DFT results

We ran vdW-DF-C09 on GeScSbSe4 in R3m and found that its density of states within about 0.2 eV of the Fermi energy is 0.303 states/eV per atom.
When SnPb4SeTe4 in R3m is calculated with PET-OMAD-S (machine-learned potential), the lowest Γ-point phonon frequency excluding acoustic modes (imaginary reported as negative) is 32.08 1/cm.
When a nanosheet of SnCuO2 (both in-plane lattice constants changed by -1.5%) is calculated with PBEsol, the nearest-neighbor distance averaged over all atoms is 1.980 angstrom, the thickness excluding van der Waals radii is 1.588 angstrom, the shortest Cu–X distance (X in the first shell) is 1.899 angstrom and the longest Cu–X distance (X = first-shell neighbor) is 1.899 angstrom.
We ran PET-MAD-S 1.6 (machine-learned potential) on GaAlAsSb in P3m1 (+3.6% uniaxial strain along [1-100], other dimensions held) (remark: without LO-TO splitting) and found that its highest Γ-point phonon frequency is 344 1/cm.